First-principles data

Mg₂TiGeO₆ (space group R3), +3.6% biaxial strain parallel to (0001) by RPBE (remark: doubtful) → average electron effective mass 1.16 m_0
Re₃SnS₄Se₄ (space group Pmm2) by vdW-DF-cx → DOS near EF (about ±0.4 eV) 0.359 states/eV per atom